compound, symmetry, case, method, result
beta-antimony(III) bromide, -, -, HSE06, theoretical Eg 3.8 eV
Sc3Ga2Ge3, Cmcm, (010) surface, r²SCAN, surface formation energy 1.0 J/m2
hexagonal Ga2S3, P61, -, a fit to the RPA's screening (on r2SCAN's bands), inverse screening length 1.24 Å⁻¹
K4CaBr6, R-3c, -, r2SCAN+rVV10, net spin moment 0.0 μ_B/atom
PtGeS, Pca21, -, r²SCAN, ρ 9.70 g cm⁻³; signed distance to the hull of all other phases (positive above) -213 meV per atom; E_coh 4.85 eV atom⁻¹
Pd8C, Fm-3m, spin-unpolarized, r²SCAN, cell volume per atom 14 Å³/atom
double perovskite barium magnesium tungstate, Fm-3m, -, "derived from HSE06, and from the study of self-trapping (r2SCAN, with the carrier's self-interaction removed), with any spin-orbit correction", theoretical self-trapped electron level above the VBM (any SOC correction included in the gap) 3.06 eV
Ca3Ni4Ge4, Immm, -, r²SCAN, net spin moment 0.0 μ_B/atom
Ac2TlIn, Fm-3m, -, r²SCAN, cell volume per atom 35 Å³/atom
V2B3, Cmcm, -, r²SCAN, Wulff shape elongation 1.08; flatness of the equilibrium crystal shape 1.06; weighted surface energy γ̄ (Wulff shape) 2.94 J/m2; formation energy at a particle size of 5 nm -0.647 eV atom⁻¹; ECS sphericity 0.90
copper(I) orthovanadate (Cu3VO4), I-42m, -, r2SCAN+rVV10, cell volume per atom 11 Å³/atom
BaSi(PO4)2, C2/m, -, "r2SCAN+U ΔSCF, scaled to measurement", estimated lowest 4f→5d absorption energy of Ce³⁺ 4.05 eV
β-silver gallate, -, -, r²SCAN, flatness of the equilibrium crystal shape 1.07; weighted surface energy γ̄ (Wulff shape) 1.029 J/m2
In5SnSb3Te, P1, -, r2SCAN+rVV10, cell volume per atom 35 Å³/atom
ordered Mg0.75Zn0.25Te, I-42m, -, HSE06, theoretical minimum direct band gap 3.00 eV; theoretical band gap including spin-orbit coupling 2.71 eV
CoNi2 (110) surface, Immm, -, RPBE, H adsorption energy (RPBE) -0.39 eV; ΔE_CH3* (RPBE) 0.81 eV; difference in adsorption energy (H minus CH3) calculated with the RPBE functional -1.20 eV
ScZr3N4, Pm-3m, interstitial oxygen, r²SCAN, binding energy of an extra oxygen atom to the host lattice 0.82 eV; change in cell volume induced by one extra oxygen atom 11.4 Å³; net cell magnetic moment change ΔM for one added O atom 0.00 Bohr magnetons
KAg7(P2O7)4, C2, -, r²SCAN, net spin moment 0.0 μ_B/atom
CsHgBrCl2, P4/mmm, -, r2SCAN+rVV10, K0 35 GPa
Mo2GaC MAX phase, P63/mmc, compare: mixture, BEEF-vdW against the same mixture relaxed again, BEEF-vdW energy relative to the mixture of competing phases 7 meV per atom
HfTa2N, P4/nmm, -, PBEsol, net spin moment 0.0 μ_B/atom
imiterite (Ag2HgS2), P21/c, (10-1) surface plane, r2SCAN+rVV10, surface formation energy 0.6 J/m2
Ti8ON3, Cmmm, "neutral nitrogen vacancy defect, nitrogen chemical potential at its upper limit", r²SCAN, E_f 4.3 eV
NdVGe3 (11-20) surface, P63/mmc, -, PBEsol, surface formation energy 1.2 J/m2